Simulation summary

1. CdHg3Ge2Si2P8 in C2: PET-OMAD-S (machine-learned potential) (remark: without LO-TO splitting) top zone-centre optical mode 524 1/cm
2. Ga2TeSe in Ima2, (001) in-plane biaxial strain of -1.5%: DFT-HSE06 first-shell Se bond distance (max.) 2.423 Å, ε_⊥ (normal to the (001) plane) 2.392 %
3. ScIrCo2 in P4/mmm, using the ScIrRh2 cell parameters: DFT (LDA) mean density of states in a window of roughly ±0.2 eV centred on E_F 1.609 states/eV per atom, Fermi velocity averaged over the Fermi surface 2.245 10⁵ m/s, spin polarization near the Fermi level -49.86 %, largest local spin magnetic moment μ_spin 1.296 μB
4. Ba5Mg in C2/m: DFT-PBEsol θ_D from elastic constants 118.1 K
5. KRuF6 in R-3: DFT-PBEsol density 3.567 g/cc, nearest-neighbor distance averaged over all atoms 1.989 Å, a-axis lattice constant 7.478 Å, unit cell dimension c 7.330 Å, ⟨d⟩ from the Ru site to its 6 NNs 1.864 Å
6. Sc2In2GaN5 in R-3m: optB88-vdW effective mass of electrons 0.18 m0
7. Ba5In in P4/mmm, +1% uniaxial strain along [100]: DFT-r2SCAN unit cell dimension c 18.02 Å, density 3.872 g/cc, nearest-neighbor distance averaged over all atoms 4.002 Å, shortest bond length from In to its first coordination sphere 3.656 Å, first-shell In bond distance (max.) 3.656 Å, average strain perpendicular to the loading direction -0.249 %
8. NiSn4 in P3121, using the IrSn4 cell parameters: r²SCAN+rVV10 mean density of states in a window of roughly ±0.4 eV centred on E_F 0.420 states/eV per atom
9. Ag8CuSn3 in P3m1: HISS atomic volume 20 Å³/atom
10. Au6PbBi in Pmm2: PET-MAD-S 1.6 (machine-learned potential) (remark: doubtful: it relaxed to a cell whose proportions differ from the given one's by over 8%) ΔE_f 0.0 eV atom⁻¹
11. HoCo3Cu2 in P6/mmm: BEEF-vdW atomic volume 14 Å³/atom
12. Ti6Al2P in P-62m: DFT-r2SCAN ΔE_f -0.6 eV atom⁻¹